According to r2SCAN+rVV10, melt-quenched amorphous Si0.68Al0.26Ca0.06O0.813N0.665 (remark: a learned potential made the glass) has a harmonic vibrational heat capacity per unit mass at 500 K of 0.963 J/(g K) and a harmonic vibrational heat capacity per unit mass at 600 K of 1.03 J/(g K).
According to r2SCAN meta-GGA, a-Fe30Co27Cr27Nb16 (remark: a learned potential made the glass; some cells are partly ordered) has a harmonic vibrational heat capacity per unit mass at 500 K of 0.393 J/(g K) and a harmonic vibrational heat capacity per unit mass at 600 K of 0.396 J/(g K).
According to r2SCAN meta-GGA, a-Co79B21 (remark: a learned potential made the glass) has a harmonic vibrational heat capacity per unit mass at 100 K of 0.224 J/(g K), a harmonic vibrational heat capacity per unit mass at 150 K of 0.319 J/(g K), a harmonic vibrational heat capacity per unit mass at 200 K of 0.378 J/(g K), a harmonic vibrational heat capacity per unit mass at 250 K of 0.414 J/(g K), a harmonic vibrational heat capacity per unit mass at room temperature of 0.438 J/(g K) and a harmonic vibrational heat capacity per unit mass at 400 K of 0.467 J/(g K).
At the r2SCAN+rVV10 level, amorphous Bi64Ba36 oxide (remark: a learned potential made the glass) shows a harmonic vibrational heat capacity per unit mass at 500 K of 0.267 J/(g K) and a harmonic vibrational heat capacity per unit mass at 600 K of 0.272 J/(g K).